Calculations on H2YGaO4 (Pm) (-3% biaxial strain in the (001) plane) with DFT-PBE yield a hole mass (harmonic mean over directions) of 1.732 m_e, an energy relative to the unstrained cell of 12.02 meV/atom and a mean in-plane stress, positive in tension of -6.397 GPa.